Calculated properties

Formula	Symmetry	Case	Method	Remark	Result
NiFePBr	-	sheet, -0.8% uniaxial strain in its plane, at right angles to a shortest lattice vector	PBEsol	without LO-TO splitting	top optical phonon 441 cm-1
GaAlO₃	No. 8	+2.25% biaxial strain in the (001) plane	PBEsol	-	lattice constant a 12.31 Å; lattice constant b 3.051 Å; lattice constant c 5.677 Å; density 4.652 g/cm³; mean distance to the nearest neighbour 1.839 Å; shortest distance from Al to its first shell of neighbours 1.780 Å
SnO (tin(II) oxide)	-	sheet	LDA	-	electron affinity 2.75 eV
IrRhAl₂	No. 123	-	PET-OMat-S (machine-learned potential)	-	bulk modulus 209 GPa
VSi	No. 65	-	PET-OMAD-S (machine-learned potential)	-	lowest optical phonon at the zone centre (negative if imaginary) 20.33 cm⁻¹
Al3P2As	Imm2	-	PBE	-	longitudinal speed of sound in a polycrystal 7.054 km/s; transverse speed of sound in a polycrystal 4.063 km/s; elastic Debye temperature 481.0 K
Zn2GeTe3	P3m1	-	LDA	-	hole mass (harmonic mean over directions) 0.359 m_e; elastic constant C11 38.21 GPa; elastic constant C12 63.21 GPa; elastic constant C13 31.39 GPa; elastic constant C33 71.71 GPa
In₂AlSb₃	No. 21	-	PBEsol	-	volume 32.7 Å³/atom
Mg₂AsBr	No. 160	-	PBE0	-	theoretical smallest direct gap 1.494 eV
HfZrTi₂O₈	No. 35	-1% uniaxial strain along [100]	r2SCAN	-	volume 11.5 Å³/atom
Ge₆SiO₈	No. 186	-	r2SCAN	-	theoretical band gap 2.99 eV
Mg₂AsI	No. 160	-	LDA	doubtful	hole mass (harmonic mean over directions) 0.302 m_e